First-principles data

[SevenNet-0 (machine-learned potential)] LaAg2BiO2Se2 (P4mm): formation energy = -1.3 eV/atom
[DFT-PBEsol] Hg2S3TeZn2 (Pmmm, #47): formation energy = -0.1 eV/atom
[r²SCAN+D3(BJ)] TaW3Se8 (Pmm2): formation energy = -0.7 eV/atom
[DFT-r2SCAN] Ti5MnRh4 (P4/mmm): formation energy = -0.7 eV/atom
[DFT-r2SCAN] As2In5N3 (C2, #5): formation energy = -0.1 eV/atom
[DFT-PBEsol] Br5STaTl2 (I4mm, #107): formation energy = -1.0 eV/atom
[MS-PBEl] BiLiSr (P-6m2, #187): formation energy = -0.8 eV/atom
[AM05] AlBaBr6 (Fm-3m, #225): formation energy = -1.4 eV/atom
[PET-OMAD-S (machine-learned potential)] Ag5Mg3 (C2/m, #12): formation energy = -0.2 eV/atom
[DFT-PBEsol] In4SnC2S (P-6m2): formation energy = 0.5 eV/atom
[RPA@r²SCAN] N4TiWZr2 (C2/m, #12): formation energy = -1.4 eV/atom
[DFT-HSE06] AlCu2GaO2Se2 (C2, #5) (remark: doubtful: it includes the strain energy of another functional's geometry): formation energy = -1.1 eV/atom